Calculated properties

compound; symmetry; system; functional; remark; substitution energy E_sub [eV]
zinc-blende ZnO; -; In substituting for Zn (In_Zn), 1 in 16; PET-OMAD-S (machine-learned potential); -; 0.70
MgHg3Zn2O6; P3m1; Ga substituting for Zn (site 2 of 2), 1 in 6; rVV10; -; -1.53
Ti3Sb; Pm-3n; Pb substituting for Sb, 1 in 8; PBEsol; -; 1.21
AuPd6Mg; No. 123; Ag substituting for Pd (Ag_Pd) (next to 4 Au and 8 Pd), 1 in 24; PET-OMat-S (machine-learned potential); -; 0.06
GaHf2Sb3; No. 115; Hg substituting for Ga (Hg_Ga), 1 in 4; PBEsol; -; 0.85
P; No. 64; S substitutional (S_P), 1 in 24; LDA; -; 0.53
Ga4Te3S; P1; Fe substituting for Ga (site 4 of 4), 1 in 16; r2SCAN+D3(BJ); -; 1.74
ordered NbW0.5Mo0.5S4; No. 25; P substituting for S (P_S) (next to 1 Nb and 2 W), 1 in 16; LDA; doubtful: it includes the strain energy of another functional's geometry; 2.11
ordered ScIn0.5Al0.5O3; No. 146; Si substituting for Al (Si_Al), 1 in 4; PET-OMat-S (machine-learned potential); -; 1.49
coesite (SiO2); -; Ga substituting for Si (Ga_Si) (site 2 of 2), 1 in 8; PBEsol+D3(BJ); doubtful: it includes the strain energy of another functional's geometry; 5.71
ordered GaSe0.25S0.75; No. 156; As substituting for Se (As_Se), under -2.4% of biaxial strain in the (0001) plane, 1 in 4; PET-OMat-S+D3(BJ) (machine-learned potential); -; 1.56
potassium chloride; Pm-3m, #221; Rb replacing K, 1 in every 16 substituted; PBEsol; doubtful: it includes the strain energy of another functional's geometry; -0.02
M'-type TaYO4; -; Hf substituting for Ta (Hf_Ta), 1 in 4; PBE; doubtful: it includes the strain energy of another functional's geometry; 1.07
MnTe; P-3m1; Zn substituting for Mn, under -3% of biaxial strain in the (0001) plane, 1 in 18; PET-OMat-S (machine-learned potential); -; 0.01
ordered Cd0.5Hg0.5Br2; No. 115; S substituting for Br (S_Br) (next to 2 Hg), under +0.75% of biaxial strain in the (001) plane, 1 in 16; PBE+D3(BJ); -; 1.89
ZnS; R3m; As substituting for S, under -1% of biaxial strain in the (111) plane, 1 in 16; MACE-MPA-0 (machine-learned potential); -; 2.14
Nb2TaCN2; No. 156; W substituting for Nb (W_Nb) (next to 6 N), 1 in 8; PET-MAD-S 1.6 (machine-learned potential); -; 1.76
Zr2CSe; No. 166; W substituting for Zr (W_Zr), 1 in 14; PBEsol; -; 2.59
Ga2InN3; No. 156; Mg substituting for In (Mg_In) (site 1 of 2), 1 in 6; r2SCAN; -; -0.53
Ti; Fm-3m; Sc substituting for Ti, 1 in 27; PBEsol; doubtful: it includes the strain energy of another functional's geometry; 0.40
SrAl4; I4/mmm; Ca substituting for Sr, 1 in 5; optB88-vdW; doubtful: it includes the strain energy of another functional's geometry; 0.26
ordered GaAs0.5Sb0.5; No. 156; Si substituting for Ga (Si_Ga) (next to 3 As and 1 Sb), 1 in 18; MACE-MPA-0 (machine-learned potential); -; 1.03
CoPtSi4; R-3m; Fe substituting for Co, 1 in 4; r2SCAN; -; 0.66
NbTiH4; No. 166; Mn substituting for Ti (Mn_Ti), 1 in 4; PBEsol; -; 1.71